Simulation summary

* first transition state (TS1) along the pathway by which HF breaks the Ga–N bond of GaCl2(H2O)-NHGa(OH)2(H2O) (a cluster representing GaN) in water, 3 further explicit waters, etchant at 1 mol/L, a path on which the metal first binds the new group; at this point: Ga-F forms: B3LYP-D4/C-PCM Ga-N distance (bond to the leaving group) 1.985 Å, magnitude of the imaginary frequency 92 cm-1, Ga-F distance (forming bond) 2.462 Å, angle between the forming bond and the bond to the leaving group 82 degrees